First-principles data

Ba2SrPb3O9 (space group Cmmm)
functional: MACE-MPA-0 (machine-learned potential)
lowest q = 0 optical phonon frequency ν_opt (minus sign if imaginary): -127.7 cm⁻¹

AgTe3 (space group Im-3m)
functional: PBE
lowest q = 0 optical phonon frequency ν_opt (minus sign if imaginary): 53.60 cm⁻¹

Hg2SSe (space group Cm, No. 8)
functional: PET-MAD-S 1.6 (machine-learned potential)
lowest q = 0 optical phonon frequency ν_opt (minus sign if imaginary): 18.56 cm⁻¹

RbCdBr3 (space group Pm-3m)
functional: PBEsol
lowest q = 0 optical phonon frequency ν_opt (minus sign if imaginary): 23.59 cm⁻¹
birefringence Δn (n_e − n_o): 0.000

Zr3TiSe8 (space group Pmm2, No. 25)
functional: MACE-MPA-0 (machine-learned potential)
remark: doubtful: it relaxed to a cell whose proportions differ from the given one's by over 8%
lowest q = 0 optical phonon frequency ν_opt (minus sign if imaginary): -32.60 cm⁻¹

CaBe2N2 (space group P-3m1, No. 164)
functional: PET-MAD-S 1.6 (machine-learned potential)
lowest q = 0 optical phonon frequency ν_opt (minus sign if imaginary): 261.2 cm⁻¹

beta′-NbRu, uniaxial ε_[110] = +1%, ε_⊥ = 0
functional: SevenNet-0 (machine-learned potential)
lowest q = 0 optical phonon frequency ν_opt (minus sign if imaginary): -58.12 cm⁻¹

wurtzite InAs (space group P6_3mc, No. 186)
functional: PET-OMat-S (machine-learned potential)
lowest q = 0 optical phonon frequency ν_opt (minus sign if imaginary): 41.27 cm⁻¹

GeTeO4 (space group Cmmm, No. 65), in the SnTeO4 lattice
functional: PBEsol
lowest q = 0 optical phonon frequency ν_opt (minus sign if imaginary): -214.2 cm⁻¹

TlO4Cl (space group F-43m, No. 216), (110) in-plane biaxial strain of +0.75%
functional: PBE
lowest q = 0 optical phonon frequency ν_opt (minus sign if imaginary): -67.51 cm⁻¹
orientationally averaged electronic relative permittivity ε_r,∞: 2.499
n_∞ (orientational average): 1.581
experiment: unstrained TlO4Cl (Pnma): refractive index = 1.6541 (at 589 nm, greatest principal value)

In2PSb (space group P-4m2, No. 115), sheared by +2.4% between the [100] and [001] axes
functional: PET-OMat-S (machine-learned potential)
lowest q = 0 optical phonon frequency ν_opt (minus sign if imaginary): 50.15 cm⁻¹

Ge2ScSbTe5 (space group Cm, No. 8)
functional: PET-OMat-S (machine-learned potential)
lowest q = 0 optical phonon frequency ν_opt (minus sign if imaginary): -58.55 cm⁻¹